First-principles data

gas-phase reaction HfF4 → HfF3 + F by a collision-limit estimate on PBE0-D3(BJ) (remark: not checked against measurements) -> log10 of the upper-bound first-order rate constant (s⁻¹) in the high-pressure limit at 200 °C -53.9, log10 of the upper-bound first-order rate constant (s⁻¹) in the high-pressure limit at 300 °C -41.5, log10 of the upper-bound first-order rate constant (s⁻¹) in the high-pressure limit at 400 °C -32.8
SiF3CH3 adsorbed on the Si-terminated TaSi2(10-12) surface by rev-vdW-DF2 (remark: this method missed its lab check on binding energies) -> adsorption Gibbs free energy ΔG_ads(T, p) at T = 200 °C and p = 10 Pa, harmonic approximation 0.81 eV, adsorption Gibbs free energy ΔG_ads(T, p) at T = 300 °C and p = 10 Pa, harmonic approximation 1.03 eV, adsorption Gibbs free energy ΔG_ads(T, p) at T = 400 °C and p = 10 Pa, harmonic approximation 1.25 eV
In-Ga-Zn oxide (amorphous, 1:3:6 metal atomic ratio), O atom (neighbours Ga at 1.90 Å (which has 3 O), Ga at 1.90 Å (4 O), Zn at 2.01 Å (4 O); 2.37 Å from the defect) at an O vacancy (charge 0; the missing O was bonded to 1 Ga and 3 Zn; nearest metals Zn at 2.1 Å, Zn at 2.1 Å, Zn at 2.5 Å, Ga at 2.6 Å and Ga at 3.1 Å) by LAK on r2SCAN geometries (remark: such values missed their lab check; a learned potential made the glass) -> nuclear quadrupole coupling constant C_Q of ¹⁷O 4.79 MHz, electric-field-gradient (EFG) asymmetry η 0.49
adsorbed Al(CH3) on the Al/Co-terminated (110) surface of CoAl, lateral cell area: 0.91 nm² by RPBE//rev-vdW-DF2 (remark: not checked against measurements) -> E_form per adsorbate (mean, 8.8 nm⁻², reference states Al(s), CH4(g), H2(g)) -0.22 eV
In-Ga-Zn oxide (amorphous, 10:1:1 metal atomic ratio), O atom (bonded to 3 In; to 3 In and 1 Zn without the defect; 2.76 Å from the defect) at an O vacancy holding one H (charge +1; as H on metal; the missing O was bonded to 3 In; nearest metals In at 2.0 Å, In at 2.3 Å, In at 2.4 Å, In at 3.1 Å and In at 3.6 Å) by r2SCAN (remark: not checked against measurements; a learned potential made the glass; without the cell's charged background, about 0.2 eV higher per unit of positive charge; with the core hole its sign may differ) -> O 1s binding energy shift in the initial-state approximation, relative to the O mean in the pristine film 0.04 eV, initial-state oxygen 1s core-electron binding energy minus that of the same atom without the defect -0.22 eV
gaseous MnOBr2, name: dibromooxomanganese by binary-encounter-Bethe (BEB) theory on Hartree-Fock orbitals with an ωB97M-V threshold (remark: not checked against measurements; its ionization threshold is unsure; Hartree-Fock's electronic state may differ from DFT's) -> 100 eV total electron ionisation (EI) cross-section 10.9 Å², 200 eV total electron ionisation (EI) cross-section 8.68 Å², 500 eV total electron ionisation (EI) cross-section 5.18 Å², 1000 eV total electron ionisation (EI) cross-section 3.18 Å²
GeSi3 in P-4m2, Bi on Si's site, an ordered alloy, on the 2g site with 2 Si + 2 Ge neighbours at a mean 2.38 Å by HSE06 (remark: spin-orbit coupling matters here, and is left out; a less sure level; may be too deep; this method missed its lab check) -> charge-state transition level (0/+1) referenced to the VBM 0.82 eV, charge-state transition level (0/+1) under the CBM 0.10 eV
amorphous SiO2 with 4.1×10¹⁴ OH/cm², reaction C5H9O2* + H2O → tBuCOOH + OH* at a full inhibitor layer of pivalic acid (bound by tBuCOOH + OH* → C5H9O2* + H2O; 2.8 per nm²), slab cell with a surface area of 1.45 nm² by r2SCAN+rVV10 (remark: one patch of a glass that a learned potential made; the slab has a lower form) -> H–O separation at the saddle point for the bond that forms 1.26 angstrom, O–Si separation at the saddle point for the bond that forms 1.81 angstrom, dTS(O–H) of the bond cleaved in the reaction 1.14 angstrom, dTS(O–Si) of the bond cleaved in the reaction 3.26 angstrom, lower bound on the imaginary frequency along the reaction coordinate at the transition state 186 1/cm, ZPE correction to the transition-state energy, relative to the separated reactants 0.04 eV
gaseous Rh(hfac)(CO), name: carbonyl(hexafluoroacetylacetonato)rhodium by r2SCAN-D4//ωB97X-D3(BJ) (remark: not checked against measurements) -> vertical ionization energy 8.46 eV, adiabatic ionization potential 8.39 eV, vertical electron affinity 2.17 eV, adiabatic electron affinity 2.46 eV, VDE of the anion 2.98 eV
hafnium zirconate in Pc, vacancy–W complex (VZr–WHf), chemically ordered alloy, most stable configuration at every charge state by r2SCAN (remark: not checked against measurements) -> relaxation volume for q = -3, EF at the VBM 5.4 Å3, relaxation volume ΔV_rel of the -3 charge state, Fermi energy at the conduction band edge -0.8 Å3
3C-carborundum in F-43m, vacancy–N complex (VC–NC), global-minimum configuration found for each charge state by DD-r2SCAN (remark: not checked against measurements) -> min eig(Pij), elastic dipole tensor, q = -1, EF − E_VBM = 0 (positive for expansion) -27.1 eV, intermediate principal component of the defect elastic dipole in charge state -1, Fermi energy at the valence-band maximum, positive for a defect that expands the host 5.5 eV, largest eigenvalue of the defect force-dipole tensor at charge -1, with the Fermi level at the valence band edge (positive when the defect expands the lattice) 15.6 eV
gas-phase dissociation HfEtCl2 → HfCl2 + C2H5 by CCSD(T)//ωB97X-D3(BJ) (remark: not checked against measurements; spin-contaminated) -> BDE(0 K) 2.82 eV
third intermediate in the aqueous cleavage of the B-N bond of B(OH)2-NHB(NH2)2 (a cluster model of boron nitride) by F⁻, 3 further explicit waters, etchant at 1 mol/L, associative path; at this point: adduct by B3LYP-D4/C-PCM -> B–N(leaving group) distance 1.686 angstrom, new B–F bond length 1.463 angstrom, entering group–reaction centre–leaving group bond angle 100 °
bcc W(110)/S/bcc W(110) junction with 12.3 S atoms per nm², listed in order from bottom to top, close-packed rows aligned in plane by r2SCAN (remark: this method missed its lab check; an idealized interface; a small or negative work is unsure) -> separation energy per unit area at the weakest plane 0.08 J m-2
wurtzite Al0.75Sc0.25N(0001) thin-film capacitor with its top and bottom Ni(111) electrodes shorted together, thickness 8 cation planes, cation-ordered alloy (zigzag chains of the less abundant cation), fcc-Ni strained in plane to the ferroelectric, atomically sharp interfaces, monodomain by r2SCAN+rVV10 (remark: not checked against measurements) -> out-of-plane polarization Pz of the film's central structure, evaluated at zero field with the nonpolar layered hexagonal phase as the reference 118.4 μC cm⁻², mid-film electric displacement 119.1 μC cm⁻², perpendicular strain ε⊥ at the centre of the film, measured from bulk with the same in-plane lattice 0.2 %, bulk-averaged out-of-plane polar cation–anion offset Δz_bulk 0.55 angstrom
clean (110) surface of molybdenum, reaction Mo(MeCp)(CO)2(NO) → O* + C8H7MoNO2* (Mo(MeCp)(CO)2(NO) = dicarbonyl(methylcyclopentadienyl)(nitrosyl)molybdenum) at a full inhibitor layer of acetic acid (bound by AcOH → C2H3O* + O* + ½ H2; 3.9 per nm²), less one molecule per cell,, slab cell with a surface area of 1.54 nm² by optB88-vdW//r2SCAN+rVV10 (remark: not checked against measurements; an unconfirmed saddle) -> transition-state energy relative to the separated reactants -3.60 eV, ETS(inhibited) − ETS(uninhibited), each at its best site 2.38 eV
bare α-Al2O3(0001), etch step SF4(g) → F (on 1 Al) + SF3 (near the surface, with no covalent bond to it), where the SF3 is held as a cation (SF4 breaking its S-F bond), 1.37 nm² cell by r2SCAN+rVV10 -> Δμ⊥ per cell (initial surface → adsorbed products, outward positive) -0.32 e Å
Si(CH3)2(OC(CF3)(CHC(CF3)(O))) adsorbed on Ru(0001) by RPBE//rev-vdW-DF2 (remark: the same calculation in rev-vdW-DF2 missed its lab check) -> formation energy with gas-phase CH4, SiH4, H2O, HF and H2 molecules as reference 11.43 eV
(Y, Nb)-codoped t-ZrO2 (P42/nmc) with dopants on 6.25% and 6.25% of cation sites, respectively, lattice-matched to the polar phase's (001) plane under -2% biaxial strain, own minimum-energy orientation, cation disorder from a single Zr28Y2Nb2O64 SQS by HSE06 on r2SCAN+rVV10 geometries (remark: the same calculation in r2SCAN+rVV10 missed its lab check) -> relative energy with respect to the ferroelectric Pca2_1 film 3.6 meV per formula unit
gaseous CF3CHO, name: trifluoroacetaldehyde by PBE0-D3(BJ)//ωB97X-D3(BJ) -> vertical ionization energy 11.38 eV, adiabatic ionization potential 10.89 eV
fluorinated monoclinic HfO2(001), with 7.6 bridging F per nm², recoil ejection of HfF from the surface, kick along the outward normal to the group HfF as a whole with ligands that it shared with its neighbours, which has 4 Hf-O, 1 Hf-F and 1 F-Hf bonds to the surface and whose Hf lies 1.13 Å below the highest atom, 1.06 nm² cell at 0 K by r2SCAN -> mean length of its Hf-O bonds to the surface (before the kick) 2.05 Å, pre-kick Hf-F surface-attachment bond length 2.12 angstrom, pre-kick F-Hf surface-attachment bond length 2.12 angstrom, Hf-F bond length within the group (before the kick) 2.08 Å, total Bader charge of the group before recoil 1.90 e, Bader partial charge on the recoil hafnium atom before it is kicked 2.63 e
a-In-Zn-O (cation ratio In:Zn = 1:1), O atom (neighbours Zn at 1.95 Å (which has 4 O), Zn at 2.01 Å (4 O), In at 2.23 Å (4 O), In at 2.30 Å (7 O); 2.72 Å from the defect) at an O vacancy (charge +1; the missing O was bonded to 1 In and 3 Zn; nearest metals In at 1.7 Å, Zn at 2.2 Å, Zn at 2.4 Å, Zn at 2.9 Å and Zn at 3.3 Å) by HSE06 on r2SCAN geometries (remark: not checked against measurements; a learned potential made the glass; it may ionize in a larger cell; this form is never the stable one in HSE06) -> isotropic ¹⁷O hyperfine constant a_iso -45.7 MHz, ¹⁷O hyperfine tensor eigenvalue closest to zero -34.4 MHz, principal value of A(¹⁷O) with the second-largest magnitude -34.6 MHz, largest-magnitude principal value of the ¹⁷O hyperfine tensor -68.0 MHz
amorphous Si36N22C28H54 (SiCN:H, [H] = 39 at.%), reaction Si-CH3 + HF → Si-F + CH4 of one molecule with one Si-CH3 bond, for one 1.86 Å Si–C bond selected for low transition-state energy, attacked Si coordinated by 2 N and 2 C, leaving C by 3 H and 1 Si, at 110°, 111° and 112° to the breaking bond by PBE0-D3(BJ) on r2SCAN+rVV10 geometries (remark: barely checked against measurements; the glass is a bond-switching model; probably about 0.2 eV too low, to judge by coupled cluster on molecules) -> saddle-point energy (isolated molecule + pristine glass taken as zero) 1.25 eV, activation energy Ea from the lowest-energy pre-reaction state at the bond 1.50 eV
atomic bromine adsorbed as a layer on Si-terminated Mo5Si3(110), lateral cell area: 1.01 nm² by rev-vdW-DF2 (remark: not checked against measurements) -> mean energy of formation per adsorbate from Br2(g) at 8.0 per nm² -1.65 eV, mean energy of formation per adsorbate from Br2(g) at 9.0 per nm² -1.50 eV